Computed values

Pd2ThO4 (space group I41/a) by r²SCAN => G-modulus 56 GPa, Young's modulus 154 GPa
Bi2Sb2Te3 (space group R-3m) by r2SCAN+rVV10 => E_form -0.18 eV/atom